Simulation summary

Compound  Space group  System  Functional  Remark  Formation energy [eV per atom]
ReV3  #123  -  PET-OMat-S (machine-learned potential)  -  -0.26
3R beta-CuCNS  #160  -  MACE-MPA-0 (machine-learned potential)  -  0.08
Li2CdZnF6  R3  -  PBEsol  -  -2.50
Zn2MgO3  #156  -  PBE  -  -1.82
Co2IrW2B5  #44  -  PBE  -  -0.24
V3NbO8  #12  -  SCAN  doubtful: it includes the strain energy of another functional's geometry  -2.71
ReWS2Se2  #187  -  LDA  doubtful: it includes the strain energy of another functional's geometry  -0.57
Rb2Cs3Br2I3  #139  -  RPBE  doubtful: it includes the strain energy of another functional's geometry  -1.64
In2MgPb  P63/mmc  -  TPSS  -  0.09
MnSiP  Cmce  -  PBE  -  -0.31
Ge2Sb2SeTe4  #8  -  PBE  doubtful: it includes the strain energy of another functional's geometry  -0.07
Cd10SSe8Te  #8  -  PET-MAD-S 1.6 (machine-learned potential)  -  -0.74
Sn2Ge3Si3  P3m1  -  RPBE  -  0.14
Zr2HfSiO8  Cmmm  -  PBE  -  -3.14
Ga2InSc2Al2N7  #44  -  PET-OMAD-S (machine-learned potential)  -  -0.90
Ga4P3As  R-3m  -  SevenNet-0 (machine-learned potential)  -  -0.14
Ni3Sn2Bi2  C2/m  -  LDA  -  0.03
Ni2PdPtFe4  #25  -  PBEsol  -  -0.06
LiSc  P4/nmm  P4/nmm order with 17% unlike pairs  r²SCAN+D3(BJ)  -  0.08
AlB7P8  Fmm2  -  MACE-MPA-0+D3(BJ) (machine-learned potential)  -  0.16
RuOS  #31  -  PBE  doubtful: it includes the strain energy of another functional's geometry  -0.68
InGaAlSb3  P3m1  -  PBEsol  -  -0.09
GeSnO2  P4mm  -  LDA  doubtful: it includes the strain energy of another functional's geometry  -1.36
Zn3SnO4  #156  -  PBEsol  -  -1.32